First-principles data

According to transition-state theory on rev-vdW-DF2//r2SCAN+rVV10, the reaction Mg-O-H* + Ti(OMe)4 → Mg-O-Ti(OMe)3* + MeOH (next cycle's ligand exchange; following O-H* + MgCp2 → O-Mg(C5H5)* + CpH and then O-Mg(C5H5)* + H2O → O-Mg(OH)* + CpH; the grafted Mg is bonded to two O and one OH of the surface) on (101) face of α-cristobalite (SiO₂) bearing 4.9 single silanols (≡Si–OH) per square nanometre (cell area 1.63 nm²) (remark: r2SCAN+rVV10 missed its lab check on barriers; the products lie above the transition state; the starting surface has a lower form) has a base-10 log of the elementary-step rate constant, in s⁻¹, from the adsorbed initial state at 100 °C of 3.7, a base-10 log of the elementary-step rate constant, in s⁻¹, from the adsorbed initial state at 200 °C of 5.6, a base-10 log of the elementary-step rate constant, in s⁻¹, from the adsorbed initial state at 300 °C of 6.8 and a base-10 log of the elementary-step rate constant, in s⁻¹, from the adsorbed initial state at 400 °C of 7.7.